{"formula": "hexagonal BN (0001) covered by rhombohedral Ni₃Se₂ (101̄1)", "xc": "r2SCAN+rVV10", "shortest film–substrate distance [Å]": 3.35, "dipole-induced potential shift at the interface [eV]": 0.35}
{"formula": "a-Ta₀.₆Ti₀.₄O₂.₃/monolayer MoTe₂ stack", "xc": "dielectric-dependent PBE0", "remark": "a learned potential made the glass; this method failed its lab check", "calculated band-gap energy of the gate insulator [eV]": 5.302}
{"formula": "orthorhombic SrCO₃ (001) covered by rhombohedral Pt₃Te₄ (0001)", "xc": "r2SCAN+rVV10 with HSE06 band edges", "remark": "this method failed a lab check: a barrier's change between two metals on one substrate", "Schottky barrier height for electrons [eV]": 4.90, "Schottky barrier height for holes [eV]": 1.50}
{"formula": "cubic spinel ZnAl₂S₄ (100) covered by cubic LaNi₂ (100)", "xc": "r2SCAN+rVV10 with HSE06 band edges", "remark": "this method failed a lab check: a barrier's change between two metals on one substrate", "Schottky barrier height for electrons [eV]": 0.53, "Schottky barrier height for holes [eV]": 2.88}
{"formula": "In (101)/Sn-terminated Ti₂SnC (0001)", "xc": "r2SCAN+rVV10", "interfacial work of separation [J/m²]": 1.43, "W_ad (capped at 2γ_metal) [J/m²]": 1.03, "wetting angle θ [degrees]": 0, "interface spacing [Å]": 2.80}
{"formula": "orthorhombic YBO₃ (100) covered by B1 NdSb (100)", "xc": "r2SCAN+rVV10 with HSE06 band edges", "remark": "this method failed a lab check: a barrier's change between two metals on one substrate; 4f levels left out", "Schottky barrier height for electrons [eV]": 2.56, "Schottky barrier height for holes [eV]": 4.56}
{"formula": "Cu₃Au (111)/LaScO₃ (010)", "xc": "r2SCAN+rVV10", "interface spacing [Å]": 2.01}
{"formula": "cubic AlP (110) covered by cubic Fe (110)", "xc": "r2SCAN+rVV10", "remark": "this method failed a lab check: work of separation", "interfacial work of separation [J/m²]": 2.91}
{"formula": "cubic CdTe (110)/tetragonal HgCdTe₂ (100) [zincblende (110)] interface, lattice match 2", "xc": "r2SCAN+rVV10 with dielectric-dependent hybrid r2SCAN band edges", "remark": "not checked against measurements", "VBM of the film relative to the substrate [eV]": -0.35, "CBM of the film relative to the substrate [eV]": 0.77}
{"formula": "Ir₃Y/a-HfO₂ interface", "xc": "r2SCAN with HSE06 band edges", "remark": "a learned potential made the glass; doubtful", "Schottky barrier height for holes [eV]": 3.885}
{"formula": "orthorhombic Sr₂PdO₃ (001) covered by orthorhombic HfTe₅ (010)", "xc": "r2SCAN+rVV10", "shortest film–substrate distance [Å]": 3.20, "dipole-induced potential shift at the interface [eV]": 1.62}
{"formula": "monoclinic Y₂MoO₆ (100) covered by B1 LiF (100)", "xc": "r2SCAN+rVV10", "interfacial work of separation [J/m²]": 0.81, "shortest film–substrate distance [Å]": 1.95, "dipole-induced potential shift at the interface [eV]": -0.68}